DFT results

substitutional Mg replacing the dangling-bond Al of the N3 back-bonded site near a Si3N4–polar Al0.25Ga0.75N interface, 0.7 Å deep in Al0.25Ga0.75N, measured from interface 1, its cation face (0001) adjoining Si3N4 by TASK (remark: one site in one model; shallow levels aren't counted) -> q (E_VBM ≤ EF ≤ E_CBM, Al0.25Ga0.75N) 0.00 e